Computed values

| formula | system | method | remark | result |
|---|---|---|---|---|
| O diffusion in bulk hcp Ru | - | GGA-PBEsol | the same calculation in r2SCAN missed its lab check | overall diffusion activation energy (migration plus any defect formation) 1.04 eV |
| α-quartz SiO2 | nitrogen at an interstitial site, charge 0, spin 1/2, about C1 symmetry, nucleus: Si with 4 O at 1.61 to 1.62 Å, 2.74 Å from the atom with the most spin | PBEsol on HSE06 geometries | - | spin-up minus spin-down electron count in the atom's Voronoi cell 0.002 electrons |
| amorphous Ga2O3 | Ga atom (bonded to 4 O at 1.81 to 1.90 Å), defect-free, quenched sample 2 | r²SCAN with semicore states | such values missed their lab check; a learned potential made the glass | ⁷¹Ga quadrupole coupling constant (C_Q) 28.8 MHz |
| TiO2 (anatase, 8 f.u.) with 2 of the Ti sites occupied by Gd and 1 of the O sites vacant | lowest arrangement found, stress-free, space group P1 | HSE06 on r²SCAN+rVV10 geometries | not checked against measurements; the anatase cell is probably only metastable; the anatase cell is partly reconstructed; 4f levels left out | calculated E_gap 4.6 eV |
| gaseous MoO2(OMe)2 | name: dimethoxodioxomolybdenum | PBE0-D3(BJ)//ωB97X-D3(BJ) | not checked against measurements | vertical ionization potential 10.52 eV; adiabatic ionization energy 10.03 eV; vertical electron affinity 0.11 eV; adiabatic electron affinity (AEA) 1.31 eV; vertical photodetachment energy of the anion 2.25 eV |
| amorphous Ga-Zn oxide (Ga:Zn = 2:1) | O atom (bonded to 2 Ga and 1 Zn; 3.95 Å from the defect) at an O vacancy holding one H (charge -1; as H on metal; the missing O was bonded to 2 Ga and 1 Zn; nearest metals Ga at 1.4 Å, Zn at 1.5 Å, Ga at 2.1 Å, Zn at 3.1 Å and Ga at 3.3 Å) | r²SCAN | not checked against measurements; a learned potential made the glass; metals trap two of the electrons, and in HSE06 such forms are almost never as stable as charge +1; without the cell's charged background, about 0.2 eV higher per unit of positive charge; with the core hole its sign may differ | ΔEB(O 1s, initial state) with respect to the pristine-film O average -0.60 eV; ΔEB(O 1s, initial state) with respect to the same site in the defect-free cell -0.08 eV |
| RuAl(110) with 4.0 Cl per nm² on its terrace | etch step *AlCl + *Cl → AlCl2(g) (the Al is an adatom, and takes Cl from the terrace), 1.00 nm² cell | rev-vdW-DF2//r²SCAN+rVV10 | not checked against measurements; its electronic state is in doubt; r2SCAN+rVV10's magnetism here may be an artefact | reaction energy with the products still adsorbed 0.17 eV; reaction energy to the adsorbed product in its most stable configuration found 0.16 eV |
| a free-standing (011) film of 8 cation layers cut from polar orthorhombic (Pca21) Hf0.5Zr0.5O2 | polar axis c, Hf and Zr in alternate planes, with 3 × (O replaced by NH) on each face per 37 Å² cell | HSE06 on r²SCAN+rVV10 geometries | not checked against measurements; includes the effect of the field from its faces' net charge; it may have no barrier to the lower form; only metastable | excess energy normalised to surface area, averaged over both sides, taking the crystal and free NH3 and H2O at 0 K as zero 2.855 J/m2; relative energy (references: monoclinic P21/c bulk, free NH3 and free H2O, 0 K) 901.4 meV per cation |